Simulation summary

| compound | symmetry | case | method | remark | result |
|---|---|---|---|---|---|
| Cu | Fm-3m | pair of substitutional germanium (replacing copper) and interstitial oxygen atoms, 108-site supercell, pair distance 1.82 Å, no shared host neighbors, O coordinated to 3 Cu | PBEsol on rescaled r²SCAN geometries | not checked against measurements | pair binding energy (positive when binding is favorable) -0.216 eV |
| HfO2 (polar orthorhombic Pca2₁) doped with La on 12.5% of the cation sublattice and charge-balanced by vacancies on 3.12% of O sites | - | (001) film with εxx = εyy = +2% in the film plane, one quasirandom Hf28La4O62 supercell, monodomain, index 1 for the long axis, index 3 for the polarization direction relative to fluorite | DFT-PBEsol | not checked against measurements; the polar phase is strongly distorted | elastic constant C44 69 GPa; elastic constant C55 41 GPa; elastic constant C66 62 GPa |
| Mo diffusing along the Σ11 (113)[1-10] STGB of fcc Ir | - | - | DFT-r2SCAN | this method missed its lab check | [1-10] diffusion activation energy, migration plus any defect formation 2.78 eV; [33-2] diffusion activation energy, migration plus any defect formation 4.13 eV; change in diffusion activation energy from bulk to boundary (direction of lowest activation energy) -1.85 eV; segregation-corrected activation energy difference, Qgb + E_seg − Q_bulk (easiest direction) -1.89 eV |
| bond-breaking step that turns adsorbed SiHF3 into adsorbed SiHF2 plus fluorine adatom on Si/Ti-terminated Ti5Si3(0001) | - | - | harmonic transition-state theory on rev-vdW-DF2 | this method missed its lab check on barriers; the program warned about an electronic state; the barrier may be too low, as DFT didn't follow the whole path; it probably has a faster way to split | log10 k_fwd (s⁻¹) at 200 °C 10.8; log10 k_fwd (s⁻¹) at 300 °C 11.2; log10 k_fwd (s⁻¹) at 400 °C 11.4; log10 of the reverse rate constant in s⁻¹ at 300 °C, per site at unit coverages 0.9; log10 of the reactive uptake coefficient per gas-surface collision at T = 300 °C 0.0 |
| ferroelectric o-phase (Pca21) Hf0.5Zr0.5O2 (001) layer between two grounded O-terminated IrO2 (100) contacts | - | 8 cation planes thick, ordered alloy, rutile IrO2 strained to fit the film, abrupt single-domain model, polarization counted from cubic fluorite, with 1/2 O added and 1/2 H added for each outermost cation at its top interface, polarized away from the top interface, planes counted from the interface that the polarization points away from | r²SCAN+rVV10 | not checked against measurements | out-of-plane polar cation–anion displacement in cation layer 1 -0.09 Å; out-of-plane polar cation–anion displacement in cation layer 2 0.19 Å; out-of-plane polar cation–anion displacement in cation layer 3 0.17 Å; out-of-plane polar cation–anion displacement in cation layer 4 0.19 Å; out-of-plane polar cation–anion displacement in cation layer 5 0.19 Å; out-of-plane polar cation–anion displacement in cation layer 6 0.18 Å |
| low-density a-InGaZnO4 (ρ = 4.75 g/cm³) | - | O atom (neighbours Ga at 1.83 Å (which has 4 O), Ga at 1.87 Å (4 O), In at 2.36 Å (6 O)), quenched configuration 8, free of defects, after an energy-lowering rearrangement, broadening width 1 eV, measured ZnO peak used as the energy calibration standard | r²SCAN with half a core hole | such values missed their lab check; a learned potential made the glass | photon energy at which the O K-edge absorption cross section first reaches 0.25 Mb 531.83 eV; absorption-weighted mean photon energy ⟨E⟩ at the O K edge from 528 to 548 eV 538.83 eV; 1st peak energy in O K-XANES (of 3 peaks) 534.8 eV; O K-edge NEXAFS peak energy (2nd peak out of 3) 540.2 eV; energy position of peak 3 of 3 in the O K-edge absorption spectrum 544.4 eV |
| monoclinic HfO2 | P21/c | Ba on Hf's site next to a vacancy of O, charge -3, spin 1/2, on the O site with 3 Hf at a mean 2.08 Å, about C1 symmetry, nucleus: O with 4 Hf at 2.11 to 2.41 Å, 2.41 Å from the atom with the most spin | DFT-HSE06 | - | isotropic hyperfine interaction with the oxygen-17 nucleus -7.36 MHz; axial component of the ¹⁷O hyperfine tensor, (A∥ − A_iso)/2 -1.16 MHz; ¹⁷O quadrupole coupling constant -0.74 MHz; nuclear quadrupole coupling asymmetry η 0.44; net spin within the atom's Voronoi cell 0.011 electrons; atomic s spin population ρs (PAW sphere) 0.001 electrons |
| cubic diamond (C) | - | nitrogen–aluminum complex (N_C–Al_C), charge -2, atom: Al with 1 N at 1.68 Å and 3 C at 1.78 to 1.87 Å, part of the defect | HSE06 ΔSCF on r²SCAN geometries | such values missed their lab check, which had only other elements; one k-point can split like atoms by about 0.3 eV | Al 2p BE shift referenced to the aluminum-on-carbon defect with charge -1 -0.47 eV |